First-principles data

RPBE//rev-vdW-DF2 gives the reaction Ir(EtCp)(cod)* → Ir(EtCp)* + cod* on Ir(211) precovered with 7.7 O per nm² (1.82 nm² cell, cod: 1,5-cyclooctadiene) (remark: the clean surface was searched harder than the layer; it binds differently on the clean surface) an energy of the transition state less that on the clean surface, both relative to the gas of 1.57 eV.
DFT-r2SCAN predicts that TiSi₂ (Strukturbericht C54), (131) twin boundary, Co on Ti site (in place of one titanium atom 3.2 Å off the boundary plane, one impurity atom per 0.73 nm², indexed with a < b < c) (remark: not checked against measurements) has a segregation energy from a substitutional site in bulk TiSi2 (negative if bound) of 0.17 eV.
DFT-r2SCAN gives an O atom (bonded to 2 In and 1 Ga; 3.11 Å from the defect) at interstitial H (charge -1; as H on metal; nearest metals Ga at 1.6 Å, Ga at 1.8 Å, Ga at 2.9 Å, Ga at 3.1 Å and In at 3.2 Å) in amorphous In-Ga oxide (In:Ga = 1:2) (remark: such values missed their lab check; a learned potential made the glass; usually not the lowest form at this charge; includes a lasting rearrangement of the glass) a quadrupole coupling C_Q of ¹⁷O of 4.93 MHz and a field-gradient asymmetry η of 0.50.
DFT-r2SCAN gives an O atom (bonded to 3 Zn; 3.96 Å from the defect) at interstitial H (charge -1; as a hydroxyl; nearest metals Ga at 2.4 Å, Zn at 2.5 Å, Zn at 2.5 Å, Zn at 2.7 Å and Zn at 2.7 Å) in amorphous GaZnO_x (Ga/Zn = 1/2) (remark: not checked against measurements; a learned potential made the glass; metals trap two of the electrons, and in HSE06 such forms are almost never as stable as charge +1; includes a lasting rearrangement of the glass; without the cell's charged background, about 0.2 eV higher per unit of positive charge; with the core hole its sign may differ) an initial-state O 1s binding-energy shift (relative to its element's mean in the defect-free film) of -0.68 eV and an initial-state O 1s binding-energy shift (relative to the same atom without the defect) of 0.00 eV.
HSE06 on r2SCAN+rVV10 geometries gives P21/c-phase ZrO₂ with an uncompensated oxygen-vacancy concentration of 1.56% of oxygen sites (in its most stable orientation for a coherent match to the (111) plane of the polar polymorph under +2% biaxial strain, Zr₃₂O₆₃ supercell) (remark: not checked against measurements) an energy relative to the polar Pca21 film of -13.8 meV per formula unit.
LAK on r2SCAN geometries gives an O atom (bonded to 3 In and 1 Zn at 1.92 to 2.26 Å) in amorphous oxide with a metal composition of In:Ga:Zn = 5:1:6 (no defects, quench #5) (remark: such values missed their lab check; a learned potential made the glass) a quadrupole coupling C_Q of ¹⁷O of 2.34 MHz.
r2SCAN-D4//rev-vdW-DF2 gives gaseous Al2(hmds)2(Me)2(NH2)2 in the saturated vapor over solid Al2(hmds)2(Me)2(NH2)2 (molecular crystal, SG P21/c, 2 f.u./primitive cell, hypothetical packing modeled on the Ga analog) (remark: the same calculation in rev-vdW-DF2 missed its lab check on differences between like compounds; melting and decomposition are ignored; this method overstates metal-organics' vapor pressures, on average over tenfold; a very soft mode may overstate the entropy and pressure) a mole fraction (at the temperature where the vapor pressure is 1 Torr) of 1.
r2SCAN with semicore states predicts that an O atom (bonded to 1 Ga and 3 Zn at 1.89 to 2.12 Å) in amorphous oxide with a metal composition of In:Ga:Zn = 1:2:1 (no defects, quench #5) (remark: such values missed their lab check; a learned potential made the glass) has a quadrupole coupling C_Q of ¹⁷O of -3.25 MHz.
DFT (LDA) predicts that calcium- and zirconium-codoped wurtzite AlN, with 16.7% and 16.7% of cation sites occupied, respectively (uniform switching path through layered-hexagonal, (0001) film, ε_biax = -3%, one quasirandom Al₃₂Ca₈Zr₈N₄₈ cell) (remark: not checked against measurements) has an energy of the reversed state relative to the start, with the dopants left in place of -15.8 meV per formula unit and a spontaneous polarization (half the charge switched along c) of 129.4 μC/cm².
r2SCAN+rVV10 gives a free-standing (0001) film of 6 cation layers cut from wurtzite (P63mc) ZnO (2×2 cell, with 3 × (Cl⁻ added on the positive face and H⁺ added on the negative face) per 36 Å² cell) (remark: not checked against measurements; unsure, as the film's gap is nearly or fully closed in r2SCAN+rVV10; sensitive to the arrangement of H) a vacuum level at the polarization's positive face minus that at its negative face of 5.87 eV.
DFT-r2SCAN predicts that an Mo atom inserted into amorphous Al₃O₃N (charge state +4, EF at midgap, averaged over the lowest-energy site of each cell) (remark: not checked against measurements; a learned potential made the glass; the glass settled further in some cells) has a solution energy (against bulk Mo) of 5.22 eV and a solution energy (against a free Mo atom) of -0.40 eV.
DFT-r2SCAN predicts that an O atom (neighbours Ga at 1.85 Å (which has 4 O), Ga at 1.91 Å (5 O), Ga at 2.00 Å (5 O)) in amorphous Ga-Zn oxide (Ga:Zn = 5:1) (defect-free, quenched sample 4) (remark: not checked against measurements; a learned potential made the glass) has an initial-state O 1s binding-energy shift (relative to its element's mean in the defect-free film) of -0.20 eV.
harmonic transition-state theory on r2SCAN+rVV10//rev-vdW-DF2 predicts that the reaction Ru(cymene)(chd)* → Ru(cymene)* + chd* on Ru(0001) precovered with 7.5 O per nm² (1.59 nm² cell, chd: 1,3-cyclohexadiene, cymene: p-cymene) (remark: the same calculation in rev-vdW-DF2 missed its lab check on clean surfaces' barriers; includes a transfer of charge that depends on the cell, and is probably overstated; the path may rise further; only an estimate, as no saddle converged; may be too fast, as any rise to the separated fragments isn't counted) has a log10 of the forward rate constant in s⁻¹ (200 °C) of 2.7, a log10 of the forward rate constant in s⁻¹ (300 °C) of 4.4 and a log10 of the forward rate constant in s⁻¹ (400 °C) of 5.6.
HSE06 on r2SCAN geometries predicts that an O atom (bonded to 1 In and 2 Zn; 2.89 Å from the defect) at an O vacancy (charge +2; the missing O was bonded to 4 In; nearest metals In at 2.6 Å, In at 2.7 Å, In at 2.7 Å, In at 2.8 Å and Zn at 3.4 Å) in amorphous InZnO_x (In/Zn = 1/1) (remark: such values missed their lab check; a learned potential made the glass; includes a lasting rearrangement of the glass) has a quadrupole coupling C_Q of ¹⁷O of 5.05 MHz.
rev-vdW-DF2 gives an ordered monolayer of the thiol C12H23F3S (R-SH → RS* + H*, R = 12,12,12-trifluorododecyl, H* on a surface anion) on unmodified ZrO₂(-111) in the monoclinic phase (surface density 2.25 molecules per nm², 1 in each cell) a number of gauche bonds in the tails of 0 per cell, a mean number of bonds to the surface of 2 per molecule and a mean bond length from the molecule's S to the surface's Zr of 2.75 Å.
DFT-HSE06 gives a defect pair of interstitial C and B at a substitutional site in diamond (carbon) (global-minimum configuration found for each charge state) (remark: the spin is unsure) a relaxation volume (charge -1, Fermi level at the valence band top) of 12.4 Å³, a relaxation volume (charge -1, Fermi level at the conduction band bottom) of 11.5 Å³, a slope of the formation energy with tensile biaxial strain in the (001) plane (charge -1, Fermi level at the valence band top, minimum over orientations) of -821 meV/%, a slope of the formation energy with tensile biaxial strain in the (001) plane (charge -1, Fermi level at the valence band top, maximum over orientations) of -274 meV/%, a slope of the formation energy with tensile strain under uniaxial stress along [110] (charge -1, Fermi level at the valence band top, minimum over orientations) of -421 meV/% and a slope of the formation energy with tensile strain under uniaxial stress along [110] (charge -1, Fermi level at the valence band top, maximum over orientations) of -133 meV/%.